First-principles data

PBEsol run on orthorhombic SnSiO4 (Cmmm, #65) finished: density = 5.871 g/cm³, mean nearest-neighbor separation = 1.838 Å, lattice parameter a = 6.273 Å, unit-cell edge length b = 6.435 Å, lattice constant c = 2.954 Å, Si-site bond length averaged over the 6 nearest neighbours = 1.830 Å
PBE run on tetragonal cobalt vanadium germanide (Co4V4Ge7) (I4/mmm, #139) finished: formation enthalpy = -0.2 eV atom⁻¹
PBEsol run on orthorhombic intermetallic MnFe2Co2 (Imm2, #44), -2% axial strain in the [100] direction (remark: doubtful) finished: calculated energy band gap = 0.0 eV
LDA run on Ga3AlN4 (Pm), at 16 GPa finished: atomic volume = 10 Å^3/atom
rev-vdW-DF2 run on TaSi2C3 (Imm2) finished: formation enthalpy = 0.3 eV atom⁻¹
r2SCAN+D3(BJ) run on monoclinic TiZr2SSe5 (Cm, #8), 4 GPa (remark: doubtful) finished: average DOS within approximately ±0.2 eV of the Fermi level = 0.073 states/eV per atom
SevenNet-0 (machine-learned potential) run on monoclinic Cs2Ge2Cl3Br3 (Cm, #8), under biaxial strain of -1.2% in the (001) plane finished: energy relative to the unstrained structure = 0.558 meV/atom, mean in-plane stress (negative in compression) = -0.194 GPa
PBE run on orthorhombic iron nickel gallium germanide (Fe2Ni3Ga3Ge2) (Cmcm, #63) finished: formation enthalpy = -0.2 eV atom⁻¹